Relaxed structures from a DFT study of the gas-phase protolysis Ta(CH3O)4(OH) + H2O → Ta(CH3O)3(OH)2 + CH3OH

They can include metastable forms and fragments. Learned potentials proposed many of the starting structures.

A free molecule (4 C, 13 H, 5 O and 1 Ta atoms, singlet), relaxed in ωB97X-D3(BJ):
23
pbc="F F F"
Ta -0.001 -0.115 -0.356
C -2.485 1.527 0.403
H -2.081 1.499 1.429
H -2.586 2.578 0.086
H -3.486 1.064 0.398
O -1.639 0.841 -0.49
C 0.072 -0.605 2.751
H 0.971 -0.33 3.329
H 0.092 -1.689 2.55
H -0.817 -0.369 3.362
O 0.035 0.108 1.545
C 2.43 1.648 0.293
H 2.464 2.703 -0.025
H 2.074 1.599 1.337
H 3.451 1.235 0.241
O 1.578 0.922 -0.562
C -0.037 -1.617 -3.196
H -0.003 -2.647 -2.787
H 0.839 -1.485 -3.854
H -0.952 -1.524 -3.806
O -0.03 -0.67 -2.178
O 0.056 -2.012 0.12
H 0.057 -2.663 -0.589

The products' complex (4 C, 15 H, 6 O and 1 Ta atoms, singlet), relaxed in ωB97X-D3(BJ):
26
pbc="F F F"
Ta -0.435 -0.519 0.553
C 2.579 -1.143 0.633
H 3.107 -0.397 0.011
H 2.377 -2.03 0.008
H 3.243 -1.432 1.464
O 1.385 -0.614 1.141
C -0.438 -2.47 -1.957
H 0.482 -2.6 -2.554
H -0.921 -3.456 -1.846
H -1.12 -1.812 -2.532
O -0.141 -1.928 -0.711
C -1.768 2.123 1.569
H -2.393 2.006 2.472
H -2.425 2.095 0.682
H -1.275 3.111 1.626
O -0.813 1.104 1.503
C 1.259 2.091 -0.596
H 1.718 2.591 -1.464
H 2.039 1.761 0.1
H 0.588 2.784 -0.068
O 0.556 0.919 -1.022
O -1.382 -1.65 1.78
H -1.733 -1.293 2.601
O -1.873 0.127 -0.701
H -0.288 1.15 -1.446
H -2.327 -0.52 -1.248

The reactants' complex (4 C, 15 H, 6 O and 1 Ta atoms, singlet), relaxed in ωB97X-D3(BJ):
26
pbc="F F F"
Ta 0.079 -0.15 0.097
C -0.852 -1.222 -2.692
H -0.79 -0.66 -3.642
H -1.888 -1.184 -2.313
H -0.597 -2.275 -2.907
O 0.037 -0.69 -1.749
C 1.116 -3.026 0.236
H 0.473 -3.873 0.532
H 1.16 -2.979 -0.865
H 2.133 -3.205 0.624
O 0.605 -1.831 0.775
C 2.289 1.977 0.394
H 3.39 1.902 0.391
H 1.947 2.162 1.427
H 1.998 2.842 -0.229
O 1.731 0.793 -0.106
C -1.162 1.368 2.591
H -0.898 2.438 2.662
H -1.174 0.945 3.611
H -2.187 1.303 2.178
O -0.247 0.686 1.794
O -1.928 -0.293 -0.06
H -2.444 -0.339 0.75
O -0.747 1.895 -0.847
H -1.638 1.498 -0.9
H -0.408 1.919 -1.753
